Calculated properties

## ZrMoN2 (P-6m2), -1% biaxial strain in the (10-10) plane
r2SCAN results
mean atomic volume: 11 Å³/atom

## GeSi2N4 (Pm), -0.8% biaxial strain in the (100) plane
PBE results
remark: doubtful
harmonic mean of the directional hole effective masses: 1.279 m_0

## ordered NbAs$_{0.5}$P$_{0.5}$ (Imm2), -1.5% equibiaxial strain in (001)
revTPSS results
computed VBM–CBM gap: 0.0 eV

## AlGaInAs$_3$ (P1)
PET-OMAD-S (machine-learned potential) results
mean atomic volume: 24 Å³/atom

## ordered SnS$_{1.25}$Te$_{0.75}$ (Cm)
PET-OMat-S (machine-learned potential) results
mean atomic volume: 28 Å³/atom

## CdGeAs$_2$ (Aem2)
rVV10 results
remark: doubtful: it includes the strain energy of another functional's geometry
E$_f$: 0.0 eV per atom
observed: CdGeAs2 (I-42d): formation enthalpy = -64.8 kJ/mol

## ZrPbSe$_3$ (P6$_3$/mmc), constrained to the BaZrSe$_3$ lattice
r2SCAN results
mean nearest-neighbour distance: 2.873 angstrom
⟨d⟩ from the Pb site to its 12 NNs: 3.700 angstrom

## ordered In$_{0.5}$Ga$_{0.5}$Se (P6$_3$mc), biaxially strained by -1.5% in the (0001) plane, cell otherwise fixed
PBE+D3(BJ) results
energy relative to the unstrained structure: 4.227 meV/atom
mean biaxial stress (tension positive): -1.578 GPa

## Nb$_2$Al$_2$Mg$_3$BaO$_{12}$ (I4mm)
PBEsol results
computed VBM–CBM gap: 1.0 eV

## tetragonal rutile SnO$_2$, +3% equibiaxial strain in (001)
GW (G₀W₀@PBE) results
computed VBM–CBM gap: 2.1 eV
observed: SnO2 (P42/mnm): band gap = 3.7 eV (n-type)

## Pb$_2$ZrBaS$_7$ (Imma)
PBE results
computed VBM–CBM gap: 0.0 eV

## ZnInSiN$_3$ (Cc), -1.2% equibiaxial strain in (001)
GW (G₀W₀@PBE) results
computed VBM–CBM gap: 2.7 eV